Simulation summary

LiMgNiPb intermetallic in F-43m by r²SCAN => theoretical electronic band gap 0.0 eV